Simulation summary

Ac4Bi2O (space group I4/mmm) / r²SCAN / shear modulus G 25 GPa / elastic modulus (E) 65 GPa
cubic TaW3 (space group Fm-3m) / r²SCAN+rVV10 / shear modulus G 129 GPa / elastic modulus (E) 339 GPa
rhombohedral ScHf2N (space group R3m) / r²SCAN / shear modulus G 86 GPa / elastic modulus (E) 212 GPa
Ca2PbF6 (space group P-6) / r²SCAN / shear modulus G 39 GPa / elastic modulus (E) 102 GPa